Calculated properties

| formula | space group | case | method | remark | result |
|---|---|---|---|---|---|
| Gd3ScO | Pm-3m | at 4.5 GPa | DFT (PBEsol) | not the ground state | net magnetic moment 4.29 μB/atom |
| InSc3B4 | Pmmm | - | DFT-LDA | - | density of states within about 0.2 eV of the Fermi level 0.389 states/eV per atom |
| GaCd2CuSe4 | I-4 | - | r2SCAN meta-GGA | - | calculated smallest direct gap 0.498 eV |
| Cs3FI2 | P-3m1 | on the lattice of Cs3FBr2 | HSE06 hybrid DFT | - | mean distance to the nearest neighbour 3.382 Å; mean distance from the I site to its 6 nearest neighbours 3.669 Å |
| Sc2Ti4C3 | C2/m | - | r2SCAN meta-GGA | - | mean distance from the Ti site to its 3 nearest neighbours 2.114 Å |
| PtV | Pm-3m | - | HSE06 hybrid DFT | - | calculated band gap 0.00 eV |
| La2Cd2Sb2N | I4/mmm | - | HSE06 hybrid DFT | - | elastic constant C33 121.8 GPa; elastic constant C44 23.85 GPa; Poisson's ratio (Hill average) 0.272; longitudinal speed of sound in a polycrystal 3.776 km/s; transverse speed of sound in a polycrystal 2.112 km/s; elastic Debye temperature 237.2 K |
| NbInO4 | F-43m | - | r²SCAN+D3(BJ) | - | formation energy -2.21 eV/atom |